First-principles data

samarium gold antimonide (Sm3Au3Sb4) in I-43d, (110) surface plane by r2SCAN+rVV10 -> electron work function 4.55 eV
Sc4SbS3 in R-3m, (01-18) surface plane by r²SCAN -> r2SCAN molecular adsorption energy of NH3 -0.99 eV